Calculated properties

Formula & Space group & System & Theory & Remark & Result \\
\hline
bare Si(100), with buckled dimers (p(2×2)) & - & C atom (bonded to 2 F and C, and to Si of the surface; one of 2 alike) of intact adsorbed hexafluorobutadiene, coverage 0.85 per nm² & r²SCAN+rVV10 & - & d$_{min}$(C–F) 1.36 Å; longest C–F bond 1.39 Å; C–C bond length 1.57 Å; d(C–Si_surf) 1.97 Å; height z (z = 0 at the top heavy atom of the adsorbate-free surface) 1.3 Å \\
CH$_{2}$OH* dissociation into CH$_{2}$* and OH* on the Ni/Si-terminated NiSi(111) surface & - & - & rev-vdW-DF2 & this method missed its lab check & E$_{TS}$ − E$_{IS}$, with the adsorbed reactant as initial state 0.61 eV \\
IGZO & P2/m, No. 10 & Ag incorporated on the Ga sublattice, cation-ordered structure, lowest-energy configuration for each charge state & DD-r²SCAN & not checked against measurements & charge-state +1 relaxation volume, Fermi level pinned to the valence band edge 9.4 Å³; relaxation volume at charge +1, Fermi level at the bottom of the conduction band 13.1 Å³ \\
gas-phase dissociative electron attachment e⁻ + GeH(OMe) → GeH + OCH3⁻ & - & - & CCSD(T)//ωB97X-D3(BJ) & not checked against measurements & thermochemical onset at 0 K 2.29 eV \\
reaction Mo((CH3)3CN)2(N(CH3)2)2* → Mo(CH3C(CH2)(CH3)N)((CH3)3CN)(N(CH3)2)2* + H* on Mo(110) precovered with 14.3 Zn per nm² & - & in-plane cell area 1.75 nm² & r²SCAN+rVV10//rev-vdW-DF2 & the same calculation in rev-vdW-DF2 missed its lab check on clean surfaces' barriers; it binds differently on the clean surface & change in transition-state energy from the clean surface, with both energies relative to the gas 4.49 eV \\
aqueous cleavage of the Si-O bond of Si(OH)2-O in the ring Si(OH)2O(SiH2O)4 (a cluster model of SiO2) by HF with H3O⁺ & - & 3 additional explicit water molecules, 1 M preassociated etchant, associative pathway & r²SCAN-D4/SMD//B3LYP-D4 & this method missed its lab check; the change with temperature is unreliable & log10 of the reaction rate per bond in 1/s from the Eyring equation at 80 °C with the preassociated etchant complex at 1 M 2.0 \\
N on O's site in amorphous In-Ga-Zn oxide (In:Ga:Zn = 3:1:2) & - & at an O site originally bonded to In at 2.08 Å, In at 2.09 Å, In at 2.12 Å, Fermi level at the conduction band minimum, against ½N2 and ½O2 & r²SCAN & a learned potential made the glass; not checked against measurements, and a related check on crystals missed; one site in one model & charged-state formation energy (q = +1) 5.33 eV \\
Co(0001) with 1 ML of H in fcc hollow sites & - & reaction aniline → NHPh* + H* (by N-H scission), A = 0.84 nm² per cell & rev-vdW-DF2//r²SCAN+rVV10 & not checked against measurements & energy change of reaction from isolated reactants to adsorbed products 1.29 eV \\
interstitial O in a non-crystalline In-Ga-Zn mixed oxide (In:Ga:Zn = 1:2:1 by moles of metal) & - & charge 0, as a peroxide ion, with O bonded to In at 2.14 Å, In at 2.20 Å, and O bonded to Zn at 2.01 Å, Zn at 2.21 Å, In at 2.25 Å & r²SCAN & a learned potential made the glass & O–O bond length 1.463 Å; highest harmonic wavenumber of the defect with the host atoms frozen 917 cm-1; average Bader charge of those O atoms -0.70 e \\
gas-phase dissociative ionization e⁻ + Ru(acac)(CO) → Ru(CO)⁺ + acac + 2 e⁻ & - & acac: acetylacetonato & ωB97M-V//ωB97X-D3(BJ) & not checked against measurements & thermochemical onset at 0 K 11.21 eV \\
dehydrated amorphous SiO$_{2}$ with strained, exposed Si sites and 1.4 free OH/nm² & - & N atom (bonded to 2 C and Si, and to Si of the surface) of intact adsorbed SiMe2(NMe2)2, surface coverage 0.69 nm⁻² & r²SCAN ΔSCF on r²SCAN+rVV10 geometries & its lab check passed, but had no case like this; one small patch, and a learned potential made the glass; the surface is metastable, as it has a lower form & N 1s XPS binding energy referred to the vacuum level of the surface before adsorption and calibrated to a single measured peak 406.06 eV \\
hydroxylated β-Ga$_{2}$O$_{3}$(010) surface (5.8 terminal OH nm⁻², 5.8 bridging OH nm⁻²) & - & reaction O-H* + Si2Cl6 → O-Si(SiCl3)Cl2* + HCl (first ligand exchange; SiCl3 = trichlorosilyl), A = 1.37 nm² per surface cell & RPBE//r²SCAN+rVV10 & r2SCAN+rVV10 missed its lab check on barriers; a lower path may exist & surface reaction barrier from the adsorbed reactant, E$_{act}$ 0.12 eV; ΔE‡ measured from the infinitely separated reactants 1.11 eV; ΔE‡_rev (adsorbed products) 0.40 eV; ΔE‡_overall, largest rise from any state to a subsequent one, desorption step included 1.11 eV \\
Rb + Pb system (two neutral atoms in free space) & - & lowest electronic state found, relative to the separated-atom limit & scalar-relativistic CCSD(T) & not checked against measurements; lacks spin-orbit coupling, which matters here & interatomic potential energy U(r) at r = 1.1 Å 184.5 eV; interatomic potential energy U(r) at r = 1.2 Å 124.5 eV; interatomic potential energy U(r) at r = 1.3 Å 85.67 eV; interatomic potential energy U(r) at r = 1.4 Å 59.73 eV; interatomic potential energy U(r) at r = 1.5 Å 42.03 eV; interatomic potential energy U(r) at r = 1.6 Å 29.77 eV \\
Ga-Zn-O in the amorphous phase (Ga:Zn at. ratio 2:1) & - & Ga atom (bonded to 4 O at 1.82 to 1.90 Å), quenched sample no. 2, free of defects & HSE06 on r²SCAN geometries & such values missed their lab check; a learned potential made the glass & ⁷¹Ga quadrupole coupling constant (C_Q) -12.6 MHz \\
first activated complex in the rupture of the Ge-O bond of the GeO$_{2}$ model cluster GeCl$_{3}$-OGeH$_{3}$ by H2O in aqueous medium & - & 3 further explicit waters, in pure water, associative path; at this point: Ge-O forms & B3LYP-D4/C-PCM & the vibrations don't confirm a saddle & Ge–O distance to the leaving group 1.741 Å; modulus of the imaginary frequency ω$_{i}$ 20 cm-1; incipient Ge–O bond length 2.952 Å; bond angle between the attacking and departing groups 74 ° \\
tetragonal (P42/nmc) ZrO2 with Mg on 6.25% of the cation sites and compensating vacancies on 3.12% of the O sites & - & clamped to the polar phase's (111) plane at +2% biaxial strain, in its own lowest orientation, one quasi-random Zr30Mg2O62 cell & r²SCAN+rVV10 & the tetragonal cell is distorted, and is tetragonal only on average & mean Mg charge state from Bader partitioning, positive for electron loss 1.77 e; mean Zr charge state from Bader partitioning, positive for electron loss 2.69 e; mean O charge state from Bader partitioning, positive for electron loss -1.36 e \\